Task: estimate the r2SCAN+D3(BJ) result for InAlSe3 (space group C2/m) (at 6 GPa).
Answer: unit-cell parameter a 12.51 angstrom, cell length b 3.779 angstrom, unit cell dimension c 9.810 angstrom, ρ 5.439 g/cm^3, nearest-neighbor distance averaged over all atoms 2.399 angstrom and shortest Se–neighbor distance in the first coordination shell 2.303 angstrom

Q: What does PBEsol give for InAlTe2 (space group C2/m)?
A: The unit-cell parameter a is 7.141 angstrom, the cell length b is 4.133 angstrom, the unit cell dimension c is 7.790 angstrom, the ρ is 6.031 g/cm^3, the nearest-neighbor distance averaged over all atoms is 2.931 angstrom and the mean Al–neighbor distance (6 nearest neighbors) is 2.837 angstrom.